Calculated properties

When the aqueous cleavage of the Si-F bond of Si(SiH3)3-F (a cluster model of silicon after a halogen's etch) by water (helped by NH4⁺) (direct reaction in 1 M etchant without forming an adduct, 3 extra explicit solvent waters) is calculated with r2SCAN-D4/SMD//B3LYP-D4 (remark: this method missed its lab check), the Gibbs energy barrier at 25 °C (largest rise from the reactants or any minimum reached first) is 73.7 kJ/mol and the log10 of the Eyring rate per bond in s⁻¹ (25 °C, 1 mol/L of etchant) is -0.1.